First-principles data

When ScNi4Ge in Cccm, orthorhombic is calculated with DFT (r2SCAN), the elastic shear modulus is 74 GPa and the E-modulus is 195 GPa.
We ran DFT (r2SCAN) on austinite CaZn(AsO4)(OH) and found that its elastic shear modulus is 48 GPa and its E-modulus is 122 GPa.
When KB4CN3 in P6_3/mmc, hexagonal is calculated with DFT (r2SCAN), the elastic shear modulus is 58 GPa and the E-modulus is 143 GPa.
We ran r2SCAN+U on La2AlVO6 in C2/m, monoclinic and found that its elastic shear modulus is 59 GPa and its E-modulus is 162 GPa.